Simulation summary

Calculations on MgMo2O8Pb [I-4] with DFT-r2SCAN yield a hole eff. mass (directional harmonic avg.) of 1.809 m0. With DFT-r2SCAN, we obtain for EuMgAl3 [I-4m2] a bulk modulus K of 56 GPa.